Calculated properties

CaFeS2O8 in C2/m
functional: B3LYP
computed band gap: 4.04 eV

stannic sulfide in R-3m, #166, under uniaxial strain of +3% in the [1-100] direction
functional: PBEsol0
computed band gap: 2.63 eV
experiment: SnS2 (P-3m1): band gap 2.1 eV (n-type)

Ac3LiNa2Sb3H3 in R32, #155
functional: HSE06
computed band gap: 1.29 eV

Al2Ba2O5 in C2/m, #12
functional: HSE06
computed band gap: 5.20 eV

ZnFe2VN in P4/mmm, #123
functional: optB88-vdW
remark: not the ground state
computed band gap: 0.00 eV

RbFr2H3 in I4/mmm, #139
functional: DD-r2SCANH
computed band gap: 4.38 eV

Zn5HgTe6 in C222, #21
functional: optPBE-vdW
computed band gap: 0.56 eV

AgIrHfSc in F-43m, #216
functional: HSE06
computed band gap: 0.00 eV

ordered Cd0.8Hg0.2S in R3m, #160
functional: HSE06
computed band gap: 1.52 eV

Ti2ZnSn in C2/m
functional: rev-vdW-DF2
computed band gap: 0.00 eV

AlAuS2 in I4/mcm, #140
functional: r2SCAN
computed band gap: 0.00 eV

YAuSSe in Cmm2
functional: r2SCAN+SOC
computed band gap: 0.61 eV

Ag2TeI6 in R-3, #148
functional: HSE12
computed band gap: 2.39 eV

Cu2BeGeSe2S2 in C2, #5
functional: B1WC
computed band gap: 1.31 eV

RhAgK2H6 in P-3m1, #164
functional: evGW0@r2SCAN
computed band gap: 4.39 eV

Lu2YF3Br6 in C2/m, #12, under uniaxial strain of -1% in the [001] direction
functional: r2SCAN+SOC
computed band gap: 4.07 eV